{"formula": "interstitial O atom in the vicinity of the a-HfO2/a-InGa3Zn2O8 interface", "case": "3.1 Å into the amorphous HfO2 from interface 1, bonded to 1 Hf + 2 O at charge +2, bonded to 4 Hf at charge -2", "xc": "DFT (r2SCAN)", "remark": "one site in one model; the glass itself may hold the carrier; includes a wider rearrangement of the stack; the defect moves or rebonds away from this site; not converged with the cell's size; its depth differs with its charge; the same calculation in HSE06 missed its lab check", "0/-2 CTL referenced to the VBM of amorphous InGa3Zn2O8 [eV]": 1.21}
{"formula": "C replacing O, plus added H, near the interface of an amorphous Al2O3 layer on amorphous InGa3Zn2O8", "case": "1.0 Å into the amorphous InGa3Zn2O8 from interface 1", "xc": "TASK", "remark": "one site in one model; a metastable level in HSE06; the passivant doesn't stay bonded at the defect; includes a wider rearrangement of the stack; its depth differs with its charge; the same calculation in HSE06 missed its lab check", "+2/+1 CTL referenced to the VBM of amorphous InGa3Zn2O8 [eV]": 1.55}